Calculated properties

When YVO3 (No. 62) (start: r²SCAN) is calculated with spin-polarised G₀W₀@r2SCAN, the E(lowest empty d) − E_CBM (G0W0, r2SCAN starting point) is 0.00 eV.